Calculated properties

MgZnO2 (P3m1, #156), +3% biaxial strain in the (0001) plane by GGA-PBEsol => conduction-band effective mass 0.23 m0
PtAg3 (Pm-3m, #221) by WC => enthalpy of formation 0.01 eV per atom